DFT results

Task: estimate the DFT (PBEsol) result for titanium(IV) oxide (TiO2) (No. 141) (anatase, uniaxial-stress tensile loading along [001]) (remark: past the first instability in r2SCAN).
Answer: true tensile stress at 17.5% strain 16.0 GPa, true tensile stress at 20% strain 17.2 GPa, true tensile stress at 22.5% strain 17.7 GPa, true tensile stress at 25% strain 17.4 GPa and true tensile stress at 27.5% strain 16.4 GPa

Task: estimate the DFT (PBEsol) result for Al3Sc (Pm-3m) (L12 structure, in uniaxial strain normal to (110), lateral lattice held).
Answer: true tensile stress at 1.2% strain 2.24 GPa, true tensile stress at 3% strain 5.12 GPa, true tensile stress at 6% strain 8.56 GPa, true tensile stress at 9% strain 10.5 GPa, true tensile stress at 12% strain 11.5 GPa and true tensile stress at 15% strain 12.5 GPa

Q: What does r2SCAN meta-GGA give for CoAl (Pm-3m) (under a constant hydrostatic tension of 2 GPa, in tension along [111], other stresses relaxed, stress and strain counted from the hydrostatic state) (remark: run without spin, though a magnetic state lies lower at the highest stress)?
A: The true tensile stress at 15% strain is 29.1 GPa, the true tensile stress at 17.5% strain is 30.5 GPa, the true tensile stress at 20% strain is 31.4 GPa, the true tensile stress at 22.5% strain is 31.9 GPa, the true tensile stress at 25% strain is 32.1 GPa and the true tensile stress at 27.5% strain is 32.1 GPa.

Q: What does r2SCAN meta-GGA give for Ge (P63/mmc) (hexagonal-diamond structure, in tension along [0001], other stresses relaxed)?
A: The true tensile stress at 15% strain is 14.5 GPa, the true tensile stress at 17.5% strain is 14.6 GPa, the true tensile stress at 20% strain is 14.4 GPa and the true tensile stress at 22.5% strain is 13.3 GPa.

Task: estimate the r2SCAN meta-GGA result for an ordered alloy with Mo substituting for 1 of 8 Ti atoms in titanium(III) nitride (TiN) (No. 225) (neutral Ti7MoN8 cell of symmetry Fm-3m, in tension along [100], other stresses relaxed).
Answer: true tensile stress at 1% strain 5.50 GPa, true tensile stress at 2.5% strain 12.6 GPa, true tensile stress at 5% strain 21.8 GPa, true tensile stress at 7.5% strain 28.4 GPa, true tensile stress at 10% strain 32.2 GPa and true tensile stress at 12.5% strain 33.9 GPa

Q: What does RPBE give for osmium (Os) (No. 194) (under uniaxial tension along [10-10], all other stress components relaxed) (remark: past the first instability in r2SCAN)?
A: The true tensile stress at 15% strain is 47.4 GPa, the true tensile stress at 16.2% strain is 47.6 GPa, the true tensile stress at 17.5% strain is 47.4 GPa and the true tensile stress at 20% strain is 45.8 GPa.

Task: estimate the DFT (PBEsol) result for ZrN (Fm-3m) (under a constant hydrostatic pressure of 8 GPa, in tension along [111], other stresses relaxed, stress and strain counted from the hydrostatic state).
Answer: true tensile stress at 15% strain 50.6 GPa, true tensile stress at 17.5% strain 58.5 GPa and true tensile stress at 20% strain 65.9 GPa

Task: estimate the DFT (PBEsol) result for aluminium arsenide (AlAs) (No. 216) (pulled along [111] under a steady isostatic pressure of 8 GPa, otherwise free to deform, stress and strain zeroed after pressurization).
Answer: true tensile stress at 15% strain 19.7 GPa, true tensile stress at 17.5% strain 21.8 GPa, true tensile stress at 20% strain 23.3 GPa, true tensile stress at 22.5% strain 23.7 GPa, true tensile stress at 25% strain 23.8 GPa and true tensile stress at 27.5% strain 23.3 GPa

Q: What does DFT (PBEsol) give for trinickel aluminide (Ni3Al) (No. 221) (L12-ordered, fully relaxed [111] tensile test) (remark: past the first instability in PBEsol)?
A: The true tensile stress at 27.5% strain is 36.6 GPa and the true tensile stress at 30% strain is 36.0 GPa.

Task: estimate the r2SCAN meta-GGA result for molybdenum monophosphide (MoP) (No. 187) (structure type WC, tensile axis ∥ [0001], other σ_ij = 0) (remark: past the first instability in r2SCAN).
Answer: true tensile stress at 32.5% strain 50.1 GPa, true tensile stress at 35% strain 51.5 GPa, true tensile stress at 37.5% strain 51.6 GPa, true tensile stress at 40% strain 51.4 GPa and true tensile stress at 42.5% strain 49.5 GPa

Q: What does r2SCAN meta-GGA give for cobalt metal (Co) (No. 225) (under uniaxial tension along [100], all other stress components relaxed) (remark: past the first instability in PBEsol)?
A: The true tensile stress at 15% strain is 24.6 GPa, the true tensile stress at 17.5% strain is 27.0 GPa, the true tensile stress at 20% strain is 28.8 GPa, the true tensile stress at 21.2% strain is 29.3 GPa, the true tensile stress at 21.9% strain is 29.6 GPa and the true tensile stress at 22.5% strain is 30.0 GPa.

Task: estimate the RPBE result for BeO (P63mc) (wurtzite structure, in tension along [0001], other stresses relaxed).
Answer: true tensile stress at 10% strain 25.5 GPa and true tensile stress at 12.5% strain 15.6 GPa